Calculated properties

Crystal & System & Theory & Remark & Result \\
\hline
bilayer of GaSe-type GaInS2 (S-In-Ga-S from the bottom) on HfSe2 in AbC BccB stacking & bottom-up stacking notation, uppercase anions, strained into a commensurate 1×1 cell & HSE06-D3(BJ) on r2SCAN+rVV10 geometries & not checked against measurements; sensitive to the layer spacing, which this method didn't relax & energy relative to AbC AbbA stacking 20.62 meV per unit cell \\
bilayer of GaSe-type Ga2SeTe (Te-Ga-Ga-Se from the bottom) on SnSe2 in AbC CaaC stacking & bottom-up stacking notation, uppercase anions, strained into a commensurate 1×1 cell & optB86b-vdW & not checked against measurements; rough, as the gap is nearly or fully closed; sensitive to the choice of valence shells & energy relative to AbC AbbA stacking 97.39 meV per unit cell; interlayer spacing between the facing atomic planes 3.949 Å \\
parallel bilayer of GaSe-type AlS on HfS2 midway between AbC AbbA and AbC BccB stacking & bottom-up stacking notation, uppercase anions, strained into a commensurate 1×1 cell & HSE06-D3(BJ) on r2SCAN+rVV10 geometries & not checked against measurements; sensitive to the layer spacing, which this method didn't relax & energy relative to AbC AbbA stacking 24.92 meV per unit cell \\
bilayer of GaSe-type GaInS2 (S-Ga-In-S from the bottom) on SnSe2 with its upper layer shifted 5/12 of the cell's long diagonal from AbC CaaC stacking & letters from the bottom, anions uppercase, strained to a common lattice, AbC AbbA reached at 1/3 & r2SCAN+rVV10 & not checked against measurements & energy relative to AbC AbbA stacking 9.29 meV per unit cell; interlayer spacing between the facing atomic planes 3.209 Å; electrostatic potential step (vacuum above minus below) -320.0 mV \\
bilayer of GaSe-type GaInS2 (S-Ga-In-S from the bottom) on PtSe2 in AbC CaaC stacking & bottom-up stacking notation, uppercase anions, strained into a commensurate 1×1 cell & DFT (LDA) & not checked against measurements & energy relative to AbC AbbA stacking 85.87 meV per unit cell; interlayer spacing between the facing atomic planes 3.701 Å; electrostatic potential step (vacuum above minus below) -295.6 mV \\
a bilayer of GaSe-type GaInS2 (S-In-Ga-S from the bottom) on SnS2 in AbC CaaC stacking & sites lettered from the bottom, anions in capitals, strained to a common lattice & r2SCAN+rVV10 & not checked against measurements & energy relative to AbC AbbA stacking 68.15 meV per unit cell; interlayer spacing between the facing atomic planes 3.748 Å; electrostatic potential step (vacuum above minus below) 412.5 mV \\
a bilayer of GaSe-type Ga2SSe (Se-Ga-Ga-S from the bottom) on ZrS2 midway between AbC AbbA and AbC BccB stacking & sites lettered from the bottom, anions in capitals, strained to a common lattice & HSE06-D3(BJ) on r2SCAN+rVV10 geometries & not checked against measurements; sensitive to the layer spacing, which this method didn't relax & energy relative to AbC AbbA stacking 30.07 meV per unit cell \\